First-principles data

monoclinic MgVSi2O6 (C2/c) | r2SCAN+U | density: 3.41 g/cm³ | energy above competing phases: 21 meV/atom
orthorhombic Cs4CrSiP4 (I222) | r2SCAN+rVV10 | density: 3.75 g/cm³ | energy above competing phases: 44 meV/atom | cohesive energy: 3.14 eV/atom | states at Fermi level: 0.28 per eV per atom
monoclinic GaCrS3 (C2/m) | DFT (PBE) | density: 3.82 g/cm³ | energy above competing phases: 56 meV/atom | cohesive energy: 3.84 eV/atom
orthorhombic CsLu5Se8 (Immm) | r2SCAN+rVV10 | density: 6.88 g/cm³ | energy above competing phases: 1 meV/atom | cohesive energy: 5.32 eV/atom
orthorhombic ScMnIn (Imma) | r2SCAN meta-GGA | density: 5.85 g/cm³ | energy above competing phases: 88 meV/atom | cohesive energy: 3.50 eV/atom | states at Fermi level: 0.64 per eV per atom
rhombohedral Y2TaReN6 (R3) | r2SCAN meta-GGA | density: 8.47 g/cm³ | energy above competing phases: 25 meV/atom | cohesive energy: 6.41 eV/atom
CsRhAuAs (P4/nmm) | DFT (PBE) | density: 7.73 g/cm³ | energy above competing phases: 38 meV/atom | cohesive energy: 3.57 eV/atom | states at Fermi level: 0.30 per eV per atom
tetragonal Li2AgVS4 (P-42m) | r2SCAN meta-GGA | density: 2.40 g/cm³ | energy above competing phases: -10 meV/atom | cohesive energy: 3.82 eV/atom
orthorhombic K2AgBi (Cmcm) | DFT (PBE) | density: 4.43 g/cm³ | cohesive energy: 2.05 eV/atom
tetragonal SrSiH8 (I-4m2) | DFT (PBE) | density: 2.11 g/cm³ | energy above competing phases: 20 meV/atom | cohesive energy: 2.58 eV/atom
monoclinic SrFeGe (P21/m) | r2SCAN meta-GGA | density: 4.77 g/cm³ | energy above competing phases: 190 meV/atom | cohesive energy: 3.74 eV/atom | states at Fermi level: 0.44 per eV per atom
double perovskite Ba2NiMoO6 (Fm-3m) | r2SCAN meta-GGA | density: 6.69 g/cm³ | energy above competing phases: -34 meV/atom | cohesive energy: 5.66 eV/atom